DFT results

Within r2SCAN, Mg5Hf9N14 (C2/m) is found to have a minimum plasma energy over polarizations of 4.10 eV, an E_p,mid/E_p,max of the three principal plasma energies of 0.95, a flat-surface solar absorptance of 50 %, a visible light transmittance of a film 200 nm thick of 19 %, a localised surface plasmon Q factor (−ε_1/ε_2) for 555 nm light of 0.00 and a reflectivity R(λ = 555 nm) of 5 %.
Within r2SCAN, Hf7ZnY8N16 (No. 166) is found to have a minimum plasma energy over polarizations of 4.50 eV, an E_p,mid/E_p,max of the three principal plasma energies of 1, a flat-surface solar absorptance of 39 %, a visible light transmittance of a film 10 nm thick of 91 %, a localised surface plasmon Q factor (−ε_1/ε_2) for 633 nm light of 1.91 and a reflectivity R(λ = 633 nm) of 65 %.
Within r2SCAN, HfTi5N6 (C2/m) is found to have a minimum plasma energy over polarizations of 6.26 eV, an E_p,mid/E_p,max of the three principal plasma energies of 0.97, a flat-surface solar absorptance of 23 %, a visible light transmittance of a film 10 nm thick of 71 %, a localised surface plasmon Q factor (−ε_1/ε_2) for 633 nm light of 3.96 and a reflectivity R(λ = 633 nm) of 87 %.
SnAl2Cu13S16 (No. 25) was studied in r2SCAN, where its minimum plasma energy over polarizations equals 2.14 eV, its E_p,mid/E_p,max of the three principal plasma energies equals 0.92, its flat-surface solar absorptance equals 49 %, its visible light transmittance of a film 200 nm thick equals 12 %, its localised surface plasmon Q factor (−ε_1/ε_2) for 555 nm light equals 0.00 and its reflectivity R(λ = 555 nm) equals 6 %.
HfSc3N4 (No. 65) was studied in r2SCAN+rVV10, where its minimum plasma energy over polarizations equals 5.08 eV, its E_p,mid/E_p,max of the three principal plasma energies equals 1, its flat-surface solar absorptance equals 46 %, its visible light transmittance of a film 10 nm thick equals 95 %, its localised surface plasmon Q factor (−ε_1/ε_2) for 633 nm light equals 0.00 and its reflectivity R(λ = 633 nm) equals 1 %.
Within r2SCAN+rVV10, Ta2Tl3O6 (No. 193) is found to have a minimum plasma energy over polarizations of 0.07 eV, an E_p,mid/E_p,max of the three principal plasma energies of 1, a flat-surface solar absorptance of 49 %, a visible light transmittance of a film 10 nm thick of 71 %, a localised surface plasmon Q factor (−ε_1/ε_2) for 633 nm light of 0.29 and a reflectivity R(λ = 633 nm) of 45 %.
Pr2CuSn4 (Pnma) (wavelength: 633, thickness: 10) was studied in PBEsol, where its minimum plasma energy over polarizations equals 2.66 eV, its E_p,mid/E_p,max of the three principal plasma energies equals 0.94, its reflectivity R(λ = 633 nm) equals 58 %, its localised surface plasmon Q factor (−ε_1/ε_2) for 633 nm light equals 0.09, its lightness L* equals 80 and its a* equals 0.00.
spinel Ti2LiO4 was studied in r2SCAN, where its minimum plasma energy over polarizations equals 2.20 eV, its E_p,mid/E_p,max of the three principal plasma energies equals 1, its flat-surface solar absorptance equals 76 %, its visible light transmittance of a film 10 nm thick equals 98 %, its localised surface plasmon Q factor (−ε_1/ε_2) for 633 nm light equals 0.00 and its reflectivity R(λ = 633 nm) equals 3 %.
LuSe2 (No. 71) was studied in r2SCAN, where its minimum plasma energy over polarizations equals 0.82 eV, its E_p,mid/E_p,max of the three principal plasma energies equals 0.33, its flat-surface solar absorptance equals 59 %, its localised surface plasmon Q factor (−ε_1/ε_2) for 1064 nm light equals 1.12, its reflectivity R(λ = 1064 nm) equals 45 % and its difference in reflectivity between polarization directions at a wavelength of 1064 nm equals 65 points.
ZrTe3 (P21/m) was studied in r2SCAN+D4, where its minimum plasma energy over polarizations equals 0.67 eV, its E_p,mid/E_p,max of the three principal plasma energies equals 0.45, its flat-surface solar absorptance equals 58 %, its localised surface plasmon Q factor (−ε_1/ε_2) for 633 nm light equals 0.00, its reflectivity R(λ = 633 nm) equals 39 % and its difference in reflectivity between polarization directions at a wavelength of 633 nm equals 28 points.
Nb3Sb (No. 223) (wavelength: 633, thickness: 10) was studied in PBEsol, where its minimum plasma energy over polarizations equals 2.46 eV, its E_p,mid/E_p,max of the three principal plasma energies equals 1, its reflectivity R(λ = 633 nm) equals 57 %, its localised surface plasmon Q factor (−ε_1/ε_2) for 633 nm light equals 0.00, its lightness L* equals 81 and its a* equals -3.
DySr3O4 (No. 12) was studied in r2SCAN+rVV10, where its minimum plasma energy over polarizations equals 3.73 eV, its E_p,mid/E_p,max of the three principal plasma energies equals 0.93, its flat-surface solar absorptance equals 41 %, its visible light transmittance of a film 10 nm thick equals 97 %, its localised surface plasmon Q factor (−ε_1/ε_2) for 633 nm light equals 2.55 and its reflectivity R(λ = 633 nm) equals 69 %.
Within r2SCAN, Y2Ca2TeSe3 (No. 139) is found to have a minimum plasma energy over polarizations of 4.16 eV, an E_p,mid/E_p,max of the three principal plasma energies of 1, a flat-surface solar absorptance of 56 %, a visible light transmittance of a film 10 nm thick of 90 %, a localised surface plasmon Q factor (−ε_1/ε_2) for 633 nm light of 0.00 and a reflectivity R(λ = 633 nm) of 16 %.
Ta2AcO6 (No. 123) was studied in r2SCAN, where its minimum plasma energy over polarizations equals 2.76 eV, its E_p,mid/E_p,max of the three principal plasma energies equals 1, its flat-surface solar absorptance equals 63 %, its visible light transmittance of a film 10 nm thick equals 94 %, its localised surface plasmon Q factor (−ε_1/ε_2) for 633 nm light equals 0.00 and its reflectivity R(λ = 633 nm) equals 4 %.
Within r2SCAN+rVV10, NbSr2O4 (No. 139) is found to have a minimum plasma energy over polarizations of 0.29 eV, an E_p,mid/E_p,max of the three principal plasma energies of 1, a flat-surface solar absorptance of 66 %, a visible light transmittance of a film 10 nm thick of 92 %, a localised surface plasmon Q factor (−ε_1/ε_2) for 633 nm light of 0.00 and a reflectivity R(λ = 633 nm) of 5 %.
Within r2SCAN+D4, Y5N3F4 (No. 139) is found to have a minimum plasma energy over polarizations of 0.97 eV, an E_p,mid/E_p,max of the three principal plasma energies of 1 and a flat-surface solar absorptance of 51 %.
NbWO4 (Cmmm) was studied in r2SCAN, where its minimum plasma energy over polarizations equals 3.05 eV, its E_p,mid/E_p,max of the three principal plasma energies equals 0.67, its flat-surface solar absorptance equals 46 %, its visible light transmittance of a film 10 nm thick equals 74 %, its localised surface plasmon Q factor (−ε_1/ε_2) for 633 nm light equals 1.42 and its reflectivity R(λ = 633 nm) equals 50 %.
Within r2SCAN+rVV10, LuMg2S3 (P-3m1) is found to have a minimum plasma energy over polarizations of 1.52 eV, an E_p,mid/E_p,max of the three principal plasma energies of 1, a flat-surface solar absorptance of 65 %, a visible light transmittance of a film 10 nm thick of 86 %, a localised surface plasmon Q factor (−ε_1/ε_2) for 1550 nm light of 5.28 and a reflectivity R(λ = 1550 nm) of 67 %.
Within r2SCAN+rVV10, RbB4N4 (No. 187) is found to have a minimum plasma energy over polarizations of 1.49 eV, an E_p,mid/E_p,max of the three principal plasma energies of 1, a flat-surface solar absorptance of 61 %, a visible light transmittance of a film 10 nm thick of 92 %, a localised surface plasmon Q factor (−ε_1/ε_2) for 1550 nm light of 4.90 and a reflectivity R(λ = 1550 nm) of 64 %.
Within r2SCAN, Al2InS4 (No. 227) is found to have a minimum plasma energy over polarizations of 3.45 eV, an E_p,mid/E_p,max of the three principal plasma energies of 1, a flat-surface solar absorptance of 65 %, a visible light transmittance of a film 10 nm thick of 87 %, a localised surface plasmon Q factor (−ε_1/ε_2) for 633 nm light of 0.00 and a reflectivity R(λ = 633 nm) of 9 %.
Ta4Ba3KO12 (No. 229) was studied in r2SCAN, where its minimum plasma energy over polarizations equals 4.34 eV, its E_p,mid/E_p,max of the three principal plasma energies equals 1, its flat-surface solar absorptance equals 40 %, its visible light transmittance of a film 10 nm thick equals 96 %, its localised surface plasmon Q factor (−ε_1/ε_2) for 633 nm light equals 2.70 and its reflectivity R(λ = 633 nm) equals 70 %.
Within r2SCAN, Cu3BS4 (No. 215) is found to have a minimum plasma energy over polarizations of 3.13 eV, an E_p,mid/E_p,max of the three principal plasma energies of 1, a flat-surface solar absorptance of 57 %, a visible light transmittance of a film 200 nm thick of 7 %, a localised surface plasmon Q factor (−ε_1/ε_2) for 555 nm light of 0.00 and a reflectivity R(λ = 555 nm) of 16 %.
Within r2SCAN, Bi2Ca11O11 (No. 12) is found to have a minimum plasma energy over polarizations of 0.00 eV, an E_p,mid/E_p,max of the three principal plasma energies of 1, a flat-surface solar absorptance of 45 %, a visible light transmittance of a film 10 nm thick of 82 %, a localised surface plasmon Q factor (−ε_1/ε_2) for 633 nm light of 0.00 and a reflectivity R(λ = 633 nm) of 63 %.
Bi6Ba5KO18 (No. 143) was studied in r2SCAN, where its minimum plasma energy over polarizations equals 1.50 eV, its E_p,mid/E_p,max of the three principal plasma energies equals 0.87, its flat-surface solar absorptance equals 70 %, its visible light transmittance of a film 200 nm thick equals 16 %, its localised surface plasmon Q factor (−ε_1/ε_2) for 555 nm light equals 0.00 and its reflectivity R(λ = 555 nm) equals 8 %.